Calculated properties

Ba₂InBiSb (barium indium bismuth antimonide) [No. 11], recoil-free γ-ray resonance absorption by antimony-121 by r²SCAN+rVV10 => antimony isomer shift referenced to InSb 0.84 mm/s, Mössbauer quadrupole coupling of antimony -8.80 mm/s, Vzz at the Sb nucleus 20.1 ×10²¹ V/m², EFG asymmetry parameter η at the Sb site 0.04